First-principles data

Compound, Symmetry, Case, Theory, Remark, Base-10 logarithm of the diffusivity D (m²/s) at 100 °C, Base-10 logarithm of the diffusivity D (m²/s) at 400 °C, Base-10 logarithm of the diffusivity D (m²/s) at 800 °C, Diffusion activation energy Q (from the slope of the Arrhenius plot at 400 °C) [eV], log₁₀ of the diffusivity prefactor in m²/s at 400 °C
CuAl2, I4/mcm, "Ar migration by the interstitial mechanism, in the slowest direction, within the (001) plane", RPBE + harmonic transition-state theory on rescaled r2SCAN geometries and vibrations, "not checked against measurements; the small cell strains the interstitial, raising its energy; the small cell strains the saddle, raising its energy; one saddle of the network is mostly a move of host atoms, with an assumed prefactor; most of the impurity would be trapped at vacancies, so a measured diffusivity would be lower", -27.7, -18.3, -13.9, 1.56, -6.6
tantalum(III) nitride (TaN), P6̄2m, "H diffusing interstitially, tunneling neglected, along the fastest direction [001]", r2SCAN + harmonic transition-state theory, not checked against measurements, -38.3, -23.8, -17.0, 2.43, -5.6
rhodium aluminide (RhAl), Pm3̄m, O diffusing interstitially, r2SCAN+rVV10 + harmonic transition-state theory on rescaled r2SCAN geometries and vibrations, "not checked against measurements; most of the impurity would be trapped at vacancies, so a measured diffusivity would be lower", -11.2, -9.1, -8.2, 0.34, -6.6
iridium(IV) oxide (IrO₂), P4₂/mnm, "H diffusing interstitially, ∥ (001) plane, direction of lowest diffusivity, no quantum tunneling", PBEsol + harmonic transition-state theory on rescaled r2SCAN geometries and vibrations, not checked against measurements, -28.9, -18.7, -14.0, 1.70, -6.0